Computed values

wolframite-type scandium tantalate, (110) slab, 3.7 Å thick film; HSE06; mean distance to the nearest neighbour 1.937 Å; distance between the film's outermost nuclei 2.289 Å; shortest distance between two atoms 1.891 Å
IrAsTe (Pmn21), (100) slab, 9.8 Å thick film; r2SCAN; mean distance to the nearest neighbour 2.461 Å; distance between the film's outermost nuclei 8.314 Å; shortest distance between two atoms 2.352 Å
Mn2Pt6Ni (Fmmm), (001) slab, 5.8 Å thick film; PBEsol (remark: not the ground state); mean distance to the nearest neighbour 2.607 Å; distance between the film's outermost nuclei 3.946 Å; shortest distance between two atoms 2.598 Å
PdAu2In6 (Immm), (001) slab, 13.7 Å thick film; r2SCAN; mean distance to the nearest neighbour 2.786 Å; distance between the film's outermost nuclei 11.51 Å; shortest distance between two atoms 2.754 Å
V4Rh (C2/m), (010) slab, 4.1 Å thick film; r2SCAN; mean distance to the nearest neighbour 2.307 Å; distance between the film's outermost nuclei 1.959 Å; shortest distance between two atoms 2.269 Å
Ca2LaY (P4mm), (110) slab, 7.9 Å thick film; r2SCAN; mean distance to the nearest neighbour 3.581 Å; distance between the film's outermost nuclei 5.686 Å; shortest distance between two atoms 3.340 Å
Sc2O (I41/amd), (101) slab, 11.9 Å thick film; r2SCAN; mean distance to the nearest neighbour 2.161 Å; distance between the film's outermost nuclei 10.76 Å; shortest distance between two atoms 2.057 Å
Rh5Zn, (101) film, about 10 Å thick ({331} on the underlying cubic axes), with Pt for the outermost Rh; PBEsol; mean distance to the nearest neighbour 2.601 Å; height between the outermost atoms 9.444 Å; distance from a replaced site to the nearest atom of the rest of the film 2.569 Å
thorium monoantimonide, slab cut parallel to the (110) plane, approximately 11 Å thick, with Gd on the outermost Th sites; PBEsol; mean distance to the nearest neighbour 3.239 Å; height between the outermost atoms 8.326 Å; distance from a replaced site to the nearest atom of the rest of the film 3.174 Å
CoPt2Al4 (R-3m), (10-11) slab, 10.7 Å thick film; r2SCAN; mean distance to the nearest neighbour 2.470 Å; distance between the film's outermost nuclei 9.442 Å; shortest distance between two atoms 2.413 Å
LaYBi2 (R-3m), (11-20) slab, 11.3 Å thick film; r2SCAN; mean distance to the nearest neighbour 3.154 Å; distance between the film's outermost nuclei 9.477 Å; shortest distance between two atoms 3.029 Å
NbW2Mo (Immm), (010) slab, 6.7 Å thick film; r2SCAN; mean distance to the nearest neighbour 2.709 Å; distance between the film's outermost nuclei 4.543 Å; shortest distance between two atoms 2.671 Å
ordered In0.5Al0.5Sb (P-4m2), (100) slab, 6.7 Å thick film; HSE06; mean distance to the nearest neighbour 2.733 Å; distance between the film's outermost nuclei 5.179 Å; shortest distance between two atoms 2.660 Å
La2Pd2Te (P4/mbm), (100) slab, 3.9 Å thick film; PBEsol; mean distance to the nearest neighbour 2.952 Å; distance between the film's outermost nuclei 2.582 Å; shortest distance between two atoms 2.903 Å
SrPtAuSn2, (100) film, about 9 Å thick (on the ordered crystal's own axes), with Pb for the outermost Sn; PBEsol; mean distance to the nearest neighbour 2.788 Å; height between the outermost atoms 8.411 Å; distance from a replaced site to the nearest atom of the rest of the film 2.738 Å
YSeO3F (P21/m), (010) slab, 10.5 Å thick film; HSE06; mean distance to the nearest neighbour 1.858 Å; distance between the film's outermost nuclei 9.442 Å; shortest distance between two atoms 1.652 Å
BeZn2Te3 (P3m1), (11-20) surface, 6.3 Å film; HSE06; mean distance to the nearest neighbour 2.502 Å; distance between the film's outermost nuclei 4.721 Å; shortest distance between two atoms 2.369 Å
Nb3CrAl2C2 (P3m1), (11-20) slab, 7.6 Å thick film; PBEsol; mean distance to the nearest neighbour 2.204 Å; distance between the film's outermost nuclei 6.159 Å; shortest distance between two atoms 1.885 Å
Fe2PtAu (P4/mmm), (110) slab, 5.7 Å thick film; PBEsol; mean distance to the nearest neighbour 2.623 Å; distance between the film's outermost nuclei 3.962 Å; shortest distance between two atoms 2.560 Å
BaRuV2O8 (P-3m1), (10-10) slab, 9.5 Å thick film; r2SCAN; mean distance to the nearest neighbour 1.775 Å; distance between the film's outermost nuclei 7.685 Å; shortest distance between two atoms 1.626 Å
K2SrZn2S4 (C2/m), (010) surface, 8.0 Å film; HSE06; mean distance to the nearest neighbour 2.492 Å; distance between the film's outermost nuclei 6.495 Å; shortest distance between two atoms 2.148 Å
ScFeSi (P4/nmm), (100) slab, 9.7 Å thick film; PBEsol; mean distance to the nearest neighbour 2.374 Å; distance between the film's outermost nuclei 7.873 Å; shortest distance between two atoms 2.244 Å
CaBi2O4 (R-3m), 2D sheet, 2 layers thick; rev-vdW-DF2; mean distance to the nearest neighbour 2.167 Å; height between the outermost atoms 15.75 Å; mean spacing of the layers 9.707 Å
Hf2TiCrC4 (C2/m), (010) slab, 6.3 Å thick film; PBEsol; mean distance to the nearest neighbour 1.992 Å; distance between the film's outermost nuclei 4.681 Å; shortest distance between two atoms 1.858 Å
CoCu5Sn6 (R-3), (11-20) slab, 3.5 Å thick film; r2SCAN; mean distance to the nearest neighbour 2.506 Å; distance between the film's outermost nuclei 2.010 Å; shortest distance between two atoms 2.446 Å
Pd3AsSe (C2/m), (001) slab, 12.8 Å thick film; r2SCAN; mean distance to the nearest neighbour 2.456 Å; distance between the film's outermost nuclei 10.33 Å; shortest distance between two atoms 2.405 Å
CoAl3 (P63/mmc), (0001) slab, 3.7 Å thick film; r2SCAN; mean distance to the nearest neighbour 2.448 Å; distance between the film's outermost nuclei 2.519 Å; shortest distance between two atoms 2.376 Å
TiNi2Cu (P4/mmm), (110) slab, 8.6 Å thick film; r2SCAN; mean distance to the nearest neighbour 2.422 Å; distance between the film's outermost nuclei 6.711 Å; shortest distance between two atoms 2.373 Å
PbCO2Cl (C2/m), (110) slab, 12.4 Å thick film; HSE06; mean distance to the nearest neighbour 1.775 Å; distance between the film's outermost nuclei 11.23 Å; shortest distance between two atoms 1.240 Å
AuCu2InSn4 (P-3m1), (10-10) surface, 11.3 Å film; r2SCAN; mean distance to the nearest neighbour 2.676 Å; distance between the film's outermost nuclei 9.951 Å; shortest distance between two atoms 2.629 Å
Ti2CoZn (P4/mmm), (110) slab, 10.6 Å thick film; r2SCAN; mean distance to the nearest neighbour 2.547 Å; distance between the film's outermost nuclei 8.697 Å; shortest distance between two atoms 2.403 Å
ZnB2C8N8 (P-3m1), sheet, 2 layers; HSE06+D3; mean distance to the nearest neighbour 1.244 Å; height between the outermost atoms 16.03 Å; mean spacing of the layers 6.173 Å